Simulation summary

1. alpha-Al2O3 (R-3c, #167), Cl_O–Ca_Al pair, charge +1, spin 1/2, about C1 symmetry, nucleus: O with 4 Al at 1.87 to 2.22 Å and 1 O at 2.09 Å, with the most spin: r2SCAN on HSE06 geometries (remark: in a test radical the isotropic part was over 25% off the all-electron value) ¹⁷O isotropic hyperfine coupling constant -85.9 MHz, electron–nuclear dipolar coupling constant T for ¹⁷O (A∥ = A_iso + 2T) -79.4 MHz
2. monoclinic HfO2, Ta_Hf–N_O pair, charge -1, spin 1/2, on the O site with 4 Hf at a mean 2.20 Å, about C1 symmetry, nucleus: O with 2 Hf at 2.01 to 2.14 Å and 1 Ta at 2.05 Å, 2.05 Å from the atom with the most spin: PBEsol on HSE06 geometries ¹⁷O isotropic hyperfine coupling constant 3.82 MHz, electron–nuclear dipolar coupling constant T for ¹⁷O (A∥ = A_iso + 2T) -3.42 MHz, electric quadrupole interaction constant eQV_zz/h of O-17 -1.63 MHz, site spin magnetisation (Voronoi-cell integration) 0.044 electrons
3. HfZrO4 (Pc), Sc on Hf's site next to Y on Zr's site, polar orthorhombic phase, Hf and Zr in alternate (001) planes, charge -1, spin 1/2, about C1 symmetry, nucleus: O with 1 Hf at 2.04 Å, 1 Sc at 2.16 Å and 1 Zr at 2.16 Å, 2.73 Å from the atom with the most spin: DFT-HSE06 (remark: this charge is never the stable one) ¹⁷O isotropic hyperfine coupling constant -7.66 MHz, electron–nuclear dipolar coupling constant T for ¹⁷O (A∥ = A_iso + 2T) -7.39 MHz, site spin magnetisation (Voronoi-cell integration) 0.041 electrons, integrated s spin density inside the atomic PAW sphere 0.001 electrons, p-orbital spin population in the atom's PAW sphere 0.038 electrons
4. rutile GeO2 (P4_2/mnm, #136), V_O–V_O pair, charge +1, spin 1/2, about C2h symmetry, nucleus: O with 3 Ge at 1.88 to 1.93 Å, 1.93 Å from the atom with the most spin, mean of 2 alike: PBEsol on HSE06 geometries ¹⁷O isotropic hyperfine coupling constant -5.63 MHz, electron–nuclear dipolar coupling constant T for ¹⁷O (A∥ = A_iso + 2T) -0.94 MHz, electric quadrupole interaction constant eQV_zz/h of O-17 8.16 MHz, site spin magnetisation (Voronoi-cell integration) 0.005 electrons
5. quartz (SiO2) (P3_221, #154), Cu_i–Hf_Si pair, charge 0, spin 1/2, about C1 symmetry, nucleus: O with 1 Si at 1.59 Å and 1 Hf at 1.98 Å, 2.64 Å from the atom with the most spin: DFT-HSE06 (remark: this charge is never the stable one) ¹⁷O isotropic hyperfine coupling constant -39.2 MHz, electron–nuclear dipolar coupling constant T for ¹⁷O (A∥ = A_iso + 2T) -13.5 MHz, electric quadrupole interaction constant eQV_zz/h of O-17 -2.77 MHz, EFG asymmetry parameter η 0.33, site spin magnetisation (Voronoi-cell integration) 0.098 electrons, integrated s spin density inside the atomic PAW sphere 0.005 electrons
6. monoclinic ZrO2, Y_Zr–Ta_Zr pair, charge +1, spin 1/2, about C1 symmetry, nucleus: O with 1 Ta at 1.91 Å, 1 Zr at 2.22 Å and 1 Y at 2.23 Å, 2.86 Å from the atom with the most spin: PBEsol on HSE06 geometries ¹⁷O isotropic hyperfine coupling constant -3.76 MHz, electron–nuclear dipolar coupling constant T for ¹⁷O (A∥ = A_iso + 2T) -7.37 MHz, electric quadrupole interaction constant eQV_zz/h of O-17 0.67 MHz, site spin magnetisation (Voronoi-cell integration) 0.047 electrons
7. Si2N2O (Cmc21), Sc on Si's site, charge 0, spin 1/2, about C1 symmetry, nucleus: O with 2 Si at 1.61 to 1.64 Å, 2.64 Å from the atom with the most spin: PBEsol on HSE06 geometries ¹⁷O isotropic hyperfine coupling constant -7.00 MHz, electron–nuclear dipolar coupling constant T for ¹⁷O (A∥ = A_iso + 2T) -5.13 MHz, electric quadrupole interaction constant eQV_zz/h of O-17 -4.69 MHz, site spin magnetisation (Voronoi-cell integration) 0.029 electrons
8. β-Ga2O3 (C2/m), Ta on Ga's site, charge +1, spin 1/2, on the Ga site with 6 O at a mean 2.00 Å, about Cs symmetry, nucleus: O with 2 Ga at 1.85 to 1.97 Å and 1 Ta at 2.01 Å, 2.01 Å from the atom with the most spin, mean of 2 alike: DFT-HSE06 (remark: sensitive to the k-mesh) ¹⁷O isotropic hyperfine coupling constant 4.17 MHz, electron–nuclear dipolar coupling constant T for ¹⁷O (A∥ = A_iso + 2T) -4.34 MHz, site spin magnetisation (Voronoi-cell integration) 0.049 electrons, integrated s spin density inside the atomic PAW sphere -0.001 electrons, p-orbital spin population in the atom's PAW sphere 0.002 electrons